Calculated properties

[ωB97M-V/C-PCM//B3LYP-D4] the aqueous reaction Si(CH3)2(NH2)(NHSiH3) + H2O → Si(OH)(CH3)2(NH2) + SiH3(NH2), undissociated molecules at 1 mol/L in pure water, no explicit solvent (remark: checked against only a few measurements): Gibbs free energy change for the reaction at 25 °C = -45.1 kJ mol⁻¹
[PBE0-D3(BJ)/SMD//B3LYP-D4] the aqueous reaction H2O2 + Si(OH)3(SiH3) → Si(OH)3(OOH) + SiH4, undissociated molecules at 1 mol/L in pure water, no explicit solvent (remark: checked against only a few measurements): Gibbs free energy change for the reaction at 25 °C = -84.8 kJ mol⁻¹
[DLPNO-CCSD(T)/CBS//B3LYP-D4 plus ωB97M-V/SMD solvation] the aqueous reaction H2O2 + Si(OH)(SiH3)2(SnH3) → H2O + Si(OH)(SiH3)(SnH3)(OSiH3), undissociated molecules at 1 mol/L in pure water, no explicit solvent (remark: checked against only a few measurements): Gibbs free energy change for the reaction at 25 °C = -522.5 kJ mol⁻¹
[ωB97M-V/SMD//B3LYP-D4] solution-phase reaction HF + SiF(OH)(SiH3)2 → SiF2(OH)(SiH3) + SiH4 (solvent: water), undissociated molecules at 1 mol/L in pure water, no explicit solvent (remark: checked against only a few measurements; the continuum hydrates HF too weakly): Gibbs free energy change for the reaction at 25 °C = -162.2 kJ mol⁻¹, electronic reaction energy = -154.2 kJ mol⁻¹
[ωB97M-V/C-PCM//B3LYP-D4] the aqueous reaction NH3 + Ge(OH)2(SiH3)2 → Ge(OH)2(NH2)(SiH3) + SiH4, undissociated molecules at 1 mol/L in pure water, no explicit solvent (remark: checked against only a few measurements): Gibbs free energy change for the reaction at 25 °C = -12.5 kJ mol⁻¹
[DLPNO-CCSD(T)/CBS//B3LYP-D4 plus ωB97M-V/SMD solvation] solution-phase reaction CH3C(O)OOH + SiH2(OH)(AsH2) → CH3COOH + SiH2(OH)(OAsH2) (solvent: water), undissociated molecules at 1 mol/L in pure water, no explicit solvent (remark: checked against only a few measurements): Gibbs free energy change for the reaction at 25 °C = -393.3 kJ mol⁻¹
[LC-ωPBE-D3(BJ)/SMD//B3LYP-D4] aqueous reaction H3FO6Si4 (SMILES F[Si]12O[SiH]3O[SiH](O[SiH](O3)O1)O2) + H3PO4 → H6FO10PSi4 (SMILES O=P(O)(O)O[Si]1(F)O[SiH]2O[SiH](O)O[SiH](O2)O1), undissociated molecules at 1 mol/L in pure water, no explicit solvent (remark: checked against only a few measurements): Gibbs free energy change for the reaction at 25 °C = -53.8 kJ mol⁻¹
[ωB97M-V/SMD//B3LYP-D4] the aqueous reaction HF + SiH(OH)2(GeH3) → SiHF(OH)2 + GeH4, undissociated molecules at 1 mol/L in pure water, no explicit solvent (remark: checked against only a few measurements; the continuum hydrates HF too weakly): Gibbs free energy change for the reaction at 25 °C = -149.4 kJ mol⁻¹, electronic reaction energy = -141.1 kJ mol⁻¹